ordinary bond between two As atoms in the near-interface region of Al2O3 on (001)-oriented, As-terminated In0.5Ga0.5As, 1.2 Å into the In0.5Ga0.5As from interface 1, the upper As-terminated (001) face of In0.5Ga0.5As against Al2O3, total charge 0, reaction: among the atoms of As-As + NH3, a step that breaks As-Al, O-Al and N-H and forms As-H | DFT-r2SCAN (remark: one path at one site in one model; a more direct path may be much lower; the reactants have a lower arrangement; the products have a lower arrangement; only H's modes are counted; not checked against measurements) | ZPE correction to the forward barrier (H) -0.208 eV | change in forward barrier height due to zero-point energy, deuterated -0.147 eV | zero-point vibrational energy correction to the reverse activation barrier, ordinary hydrogen (¹H) -0.075 eV | ZPVE correction to the reverse reaction barrier with D -0.053 eV | ΔE_ZPE (reaction, H) -0.133 eV | zero-point energy correction to the reaction energy, with deuterium -0.094 eV
a Si dangling bond (backed by two Si and one O) near the interface of SiO2 on Si0.75Ge0.25(001) strained to Si, 0.7 Å into the Si0.75Ge0.25 from interface 2, total charge +1, reaction: Si-H → bare Si + H on a nearby anion | DFT-r2SCAN (remark: one path at one site in one model; the end is hardly a minimum; only H's modes are counted, with one too many at the saddle; the same calculation in HSE06 missed its lab check) | ZPE correction to the forward barrier (H) -0.069 eV | change in forward barrier height due to zero-point energy, deuterated -0.049 eV | zero-point vibrational energy correction to the reverse activation barrier, ordinary hydrogen (¹H) -0.049 eV | ZPVE correction to the reverse reaction barrier with D -0.035 eV | ΔE_ZPE (reaction, H) -0.020 eV | zero-point energy correction to the reaction energy, with deuterium -0.014 eV
Ge-centred dangling bond with Si₂Ge back-bonds near the SiO2/Si0.25Ge0.75(001) interface with Si0.25Ge0.75 at its own relaxed lattice constant, 0.9 Å into the Si0.25Ge0.75 from interface 1, total charge +1, reaction: Ge-H → bare Ge + H in a nearby bond | DFT-r2SCAN (remark: one path at one site in one model; an end point may not be fully relaxed; the products have a lower arrangement; only H's modes are counted, with one too many at the saddle; the same calculation in HSE06 missed its lab check) | ZPE correction to the forward barrier (H) -0.034 eV | change in forward barrier height due to zero-point energy, deuterated -0.024 eV | zero-point vibrational energy correction to the reverse activation barrier, ordinary hydrogen (¹H) -0.035 eV | ZPVE correction to the reverse reaction barrier with D -0.025 eV | ΔE_ZPE (reaction, H) 0.001 eV | zero-point energy correction to the reaction energy, with deuterium 0.000 eV
V_O defect in the interface region of SiO2 on Si(001), 0.1 Å into the Si from interface 1, total charge +1, reaction: Si-H-Si → Si-Si + H on a nearby anion | DFT-r2SCAN (remark: one path at one site in one model; more than one step, with one saddle converged; the products have a lower arrangement; only H's modes are counted; not checked against measurements) | ZPE correction to the forward barrier (H) -0.117 eV | change in forward barrier height due to zero-point energy, deuterated -0.083 eV | zero-point vibrational energy correction to the reverse activation barrier, ordinary hydrogen (¹H) -0.192 eV | ZPVE correction to the reverse reaction barrier with D -0.136 eV | ΔE_ZPE (reaction, H) 0.075 eV | zero-point energy correction to the reaction energy, with deuterium 0.053 eV
elementary step HCOOH* → HCOO* + H* on Mo(110) precovered with 2.3 cyclopentadienyl groups per nm², 1.75 nm² of surface per periodic cell | rev-vdW-DF2 | ZPE correction to E_a,fwd -0.16 eV
O-vacancy defect close to the Al2O3-on-InP(001) interface (InP termination: In), 5.8 Å into the amorphous Al2O3 from interface 1, the upper cation-terminated (001) face of InP against Al2O3, total charge +1, reaction: H in the O vacancy → the vacancy + H on a nearby anion | DFT-r2SCAN (remark: one path at one site in one model; the products have a lower arrangement; only H's modes are counted; not checked against measurements) | ZPE correction to the forward barrier (H) -0.051 eV | change in forward barrier height due to zero-point energy, deuterated -0.036 eV | zero-point vibrational energy correction to the reverse activation barrier, ordinary hydrogen (¹H) -0.125 eV | ZPVE correction to the reverse reaction barrier with D -0.089 eV | ΔE_ZPE (reaction, H) 0.074 eV | zero-point energy correction to the reaction energy, with deuterium 0.052 eV
reaction Ru(PhEt)(chd)* + O* → Ru(cyclo[C(CH2CH2)CHCHCHCHCH])(chd)* + OH* on Ru(10-15), PhEt: ethylbenzene, chd: 1,3-cyclohexadiene | rev-vdW-DF2 | ZPE correction to E_a,fwd -0.16 eV
As dangling bond on an As–As pair whose other back-bonds go to two Ga, near the Al2O3/As-terminated GaAs(001) interface, 1.6 Å into the GaAs from interface 2, the lower As-terminated (001) face of GaAs against Al2O3, total charge +1, reaction: As-H → bare As + H in a nearby bond | DFT-r2SCAN (remark: one path at one site in one model; the bonds that change differ from those named; only H's modes are counted; not checked against measurements) | ZPE correction to the forward barrier (H) -0.091 eV | change in forward barrier height due to zero-point energy, deuterated -0.064 eV | zero-point vibrational energy correction to the reverse activation barrier, ordinary hydrogen (¹H) -0.099 eV | ZPVE correction to the reverse reaction barrier with D -0.070 eV | ΔE_ZPE (reaction, H) 0.008 eV | zero-point energy correction to the reaction energy, with deuterium 0.006 eV
near-interface Ge dangling bond backed by three Ge, Al2O3 on Ge(001), 0.7 Å into the Ge from interface 1, the upper (001) face of Ge against Al2O3, total charge 0, reaction: among the atoms of Ge-H + HF, a step that breaks Ge-F, Ge-H, Ge-O, Al-O, O-Al and O-H and forms Ge-O, Ge-O, Ge-F, Al-O, Al-O, Al-F and H-H | DFT-r2SCAN (remark: one path at one site in one model; a more direct path may be much lower; an end point may not be fully relaxed; may include a change elsewhere in the stack; more than one step, with one saddle converged; the path dips below its start; only H's modes are counted; not checked against measurements) | ZPE correction to the forward barrier (H) -0.081 eV | change in forward barrier height due to zero-point energy, deuterated -0.057 eV | zero-point vibrational energy correction to the reverse activation barrier, ordinary hydrogen (¹H) 0.028 eV | ZPVE correction to the reverse reaction barrier with D 0.020 eV | ΔE_ZPE (reaction, H) -0.109 eV | zero-point energy correction to the reaction energy, with deuterium -0.077 eV
SiO2 on strained Si0.5Ge0.5(001), lattice-matched in-plane to Si, Si dangling bond (backed by two Si and one Ge, a centre of the Pb family) near the interface, 0.9 Å into the Si0.5Ge0.5 from interface 1, total charge 0, reaction: Si• + HF → Si-F + H | DFT-r2SCAN (remark: one path at one site in one model; the released atom ends up bonded, not free; an end point may not be fully relaxed; more than one step, with one saddle converged; the path dips below its end; only H's modes are counted; not checked against measurements) | ZPE correction to the forward barrier (H) -0.179 eV | change in forward barrier height due to zero-point energy, deuterated -0.127 eV | zero-point vibrational energy correction to the reverse activation barrier, ordinary hydrogen (¹H) -0.081 eV | ZPVE correction to the reverse reaction barrier with D -0.057 eV | ΔE_ZPE (reaction, H) -0.099 eV | zero-point energy correction to the reaction energy, with deuterium -0.070 eV
Si dangling bond back-bonded to three C atoms near the SiO2/4H-SiC(11-20) interface, 0.8 Å into the 4H-SiC from interface 2, total charge -1, reaction: Si-H → H in one of that atom's back bonds | DFT-r2SCAN (remark: one path at one site in one model; only H's modes are counted; the same calculation in HSE06 missed its lab check) | ZPE correction to the forward barrier (H) -0.076 eV | change in forward barrier height due to zero-point energy, deuterated -0.054 eV | zero-point vibrational energy correction to the reverse activation barrier, ordinary hydrogen (¹H) -0.071 eV | ZPVE correction to the reverse reaction barrier with D -0.050 eV | ΔE_ZPE (reaction, H) -0.005 eV | zero-point energy correction to the reaction energy, with deuterium -0.003 eV